Task: estimate the PBEsol result for the tin germanide SnGe in Pmma.
Answer: DOS within ~0.4 eV of EF 0.122 states/eV per atom